DFT results

r2SCAN+rVV10 gives Ni3In2Sn in R32 (remark: doubtful) a NiSn–NiIn mixing energy (P63/mmc endmembers as reference) of -6.216 meV atom⁻¹.
RPA@r2SCAN predicts that SnInNi₂ in #187 has a NiSn–NiIn mixing energy (P63/mmc endmembers as reference) of -1.944 meV atom⁻¹.